Computed values

Task: estimate the PBEsol on HSE06 geometries result for the complex formed by a substitutional manganese impurity at the gallium site and a gallium monovacancy in wurtzite gallium mononitride (charge -3, spin 2, about Cs symmetry, nucleus: Ga with 4 N at 1.93 to 1.96 Å, 3.27 Å from the atom with the most spin, mean of 2 alike) (remark: may be spin-contaminated; the isotropic part lacks core polarization).
Answer: gallium-69 contact hyperfine constant 14.0 MHz and ⁶⁹Ga anisotropic hyperfine parameter b (A∥ = a + 2b) 0.73 MHz